Calculated properties

matlockite-type SrFCl (space group P4/nmm), +2.4% biaxial strain in the (001) plane, other dimensions held; revPBE (remark: doubtful); harmonic average of the effective mass of holes over crystal directions 1.693 m_0
Hf2Zr3O10 (space group R-3m), at 2.5 GPa; DFT-PBE; a-axis length 3.594 Å; c-axis lattice parameter 44.02 Å; volumetric mass density 7.999 g/cm3; mean nearest-neighbour (NN) spacing 2.193 Å; minimum first-shell distance around Zr 2.204 Å; distance from Zr to its farthest first-shell neighbor 2.217 Å